## Ba$_2$SrMg (space group No. 123), (110) face, 18.3 Å thick film
DFT-PBEsol results
remark: doubtful
density of states within about 0.2 eV of the Fermi energy: 1.352 states/eV per atom

## WMoSSe$_3$ (space group No. 160), F on the S site (F$_\text{S}$), substituted fraction x = 1/4
DFT-PBEsol results
remark: doubtful
net spin magnetisation per cell: 0.187 μ_B
maximum site-projected spin moment: 0.065 μ_B